BaMgPF (P4/nmm) was studied in GGA-PBEsol, where its formation energy equals -2.09 eV per atom.
A (010) slab of TlNi₃O₆ (#12) (4.2 Å thin film) was studied in PBEsol+DMFT, where its largest long-lived d-shell local moment in the paramagnetic state equals 0.810 μB, its maximum instantaneous local moment of a d shell equals 1.383 μB and its quasiparticle mass enhancement equals 1.878.